Calculated properties

| compound | space group | functional | result |
|---|---|---|---|
| LuTi2Ir2 | I4/mmm, no. 139 | HSE06 | density of electronic states g(E) within roughly 0.4 eV on either side of the Fermi level 0.661 states/eV per atom |
| Li2GeTe3 | Imm2, no. 44 | HSE06 | calculated energy band gap 0.61 eV |